Computed values

Compound; Symmetry; Theory; Remark; Debye temperature ΘD from the average sound velocity [K]
ordered K0.25Na0.75H; Pm-3m, cubic; CHGNet 0.3.0 (machine-learned potential); -; 340.1
Ba2Ti2PN3; Imma; MACE-MPA-0 (machine-learned potential); -; 341.7
CaCu2In; Pmma; PBEsol; -; 283.7
Ca4GeS5; I4, tetragonal; PBEsol; -; 424.4
Zr2O; Pnnm, orthorhombic; PBEsol; -; 500.2
Mn3Cr2Fe3Co3Si5; R3m; MACE-MPA-0 (machine-learned potential); -; 567.1
CaLaPdCu; Pm; PBEsol; -; 216.0
Hf2MoPtSi2; Pmc21; PBEsol; -; 317.3
RaSb2O6; P-31m; PBEsol; -; 328.4
Mg2GeSiN4; Pmn21, orthorhombic; PBEsol; -; 696.6
Ti2NiPtAl10; I4/mmm; EAM (force field); doubtful: it relaxed to a cell whose proportions differ from the given one's by over 8%; 292.5
In4AuPdSr2; Amm2, orthorhombic; PBEsol; -; 207.0
SnMgRb2Te4; I-42m, tetragonal; PBEsol; -; 147.2
MnRuBi4; P2/m; MACE-MPA-0 (machine-learned potential); -; 175.9
RuFeSr2O6; Fm-3m, cubic; PET-OMat-S (machine-learned potential); -; 530.2
SrLaPd2As2; Imm2; r²SCAN; -; 270.0
SnZrHf2O8; P-42m, tetragonal; r²SCAN; -; 353.3
Co2La2Ge2N; C2/m, monoclinic; PBEsol; -; 327.7
V2W; C2/m; r²SCAN; -; 355.4
Mo8Ta3; C2/m, monoclinic; PBEsol; -; 404.5
Li16Au3Cu; I4/m, tetragonal; MACE-MPA-0 (machine-learned potential); -; 217.9
W2Ga2Al7; C2/m; PBEsol; -; 358.1
Ca2Sr3Ba4; C2/m, monoclinic; PBEsol; -; 125.1
SnZnY2; P21/m, monoclinic; PBEsol; -; 276.4
Co5Ca2Ge4; C2/m, monoclinic; PET-OMat-S (machine-learned potential); -; 356.2
Zn6HgCdSe8; Cm, monoclinic; Stillinger-Weber (force field); -; 250.9
TeSO4; Ima2; MACE-MPA-0 (machine-learned potential); -; 281.8
LaYO3 (lanthanum yttrium oxide); C2/m, monoclinic; PET-MAD-S 1.6 (machine-learned potential); -; 324.9
ordered RhAs0.5Sb0.5; P21/c, monoclinic; PBEsol; -; 321.7
V5Al; Cmmm; PBEsol; -; 465.6
Ga2AgSc8; C2/m, monoclinic; r²SCAN; -; 295.1
AgPdF4; C2/m, monoclinic; PBEsol; -; 209.8